Task: estimate the r²SCAN result for scandium aluminum fluoride (ScAl₂F₉) [P-3m1, #164].
Answer: 11 component of the elastic stiffness tensor in Voigt notation 199 GPa, 12 component of the elastic stiffness tensor in Voigt notation 64.2 GPa, 13 component of the elastic stiffness tensor in Voigt notation 96.7 GPa, 33 component of the elastic stiffness tensor in Voigt notation 178 GPa, 44 component of the elastic stiffness tensor in Voigt notation 101 GPa and 14 component of the elastic stiffness tensor in Voigt notation -44.3 GPa